Simulation summary

Hg8Cd7RhO16 (C2/m) | HSE06 | mean atomic volume 16.2 Å³ per atom
luzonite Ga3AlAs4 (P-43m) | r2SCAN+rVV10 | effective hole mass m$_h$* along the direction of largest mass 0.40 m_0 | VB1–VB2 splitting at the VBM 0.00 eV | minimum splitting between the top two valence bands near the VBM 0.00 eV | abs(E$_v$↑ − E$_v$↓) 0.00 eV
tetragonal TmTi$_2$Pd$_9$ (P4/mmm, No. 123) | r2SCAN | rigidity modulus 85 GPa | Young's modulus E 220 GPa
Cu2S (P43212), (102) surface | r2SCAN (remark: on (102), next to Cu) | r2SCAN CH$_4$* dissociation barrier 1.61 eV | energy of dissociatively adsorbed CH$_4$ with adjacent fragments, using the r²SCAN functional 1.53 eV | E$_{TS}$(CH$_4$ dissociation, r²SCAN) 1.54 eV